Compound	Symmetry	Theory	Shear modulus [GPa]	Young's modulus [GPa]	Poisson's ratio	Density ρ [g/cm3]	Bulk modulus B [GPa]	Universal anisotropy index A^U	experiment
Na2TiGeO5	P4/nmm	DFT (r2SCAN)	48.5	124	0.28	3.61	90.6	0.24	density = 3.56 g/cm³ (single crystal, X-ray density, X-ray diffraction)
BiCu(PO4)2	P21/m	DFT (r2SCAN)	24.1	56.3	0.17	4.96	17.9	2.7	-
Y5Ge2B8	P4/mbm, no. 127	DFT (r2SCAN)	103	244	0.18	5.23	124	0.17	-
C20H30N10P2PtS2	P-1, no. 2	r2SCAN+rVV10	5.3	14.1	0.33	2.04	13.7	3.0	-
MnCo3Ga2	P-3m1, no. 164	DFT (r2SCAN)	84.5	219	0.29	8.85	175	2.2	-
Mg3V4(PO4)6	P-1, no. 2	r2SCAN+U	69.4	177	0.27	3.45	129	0.46	-
La4Ir2In5	P2/m, no. 10	DFT (r2SCAN)	25.7	67.6	0.32	8.35	61.4	0.48	-
Nb6RhGa	Pm-3, no. 200	DFT (r2SCAN)	83.4	219	0.31	8.86	192	0.28	-
Ba2Y(CO3)2F3	Pbcn, no. 60	DFT (r2SCAN)	29.0	77.2	0.33	4.62	74.0	0.33	-
HfVP	Pnma, no. 62	DFT (r2SCAN)	122	303	0.24	9.71	195	0.39	-
C4H8Cl2O2Sn	P21/c	r2SCAN+rVV10	5.7	14.9	0.30	2.28	12.1	3.6	-
Sr3In2GeSi	Imm2, no. 44	DFT (r2SCAN)	29.2	70.9	0.22	4.63	40.9	0.22	-